r²SCAN+rVV10 gives the Fe$_{3}$Co$_{2}$Ni (0 1 0) surface [No. 65] (17.5 Å film) a total magnetic moment per atom of 2.22 μ_B/atom.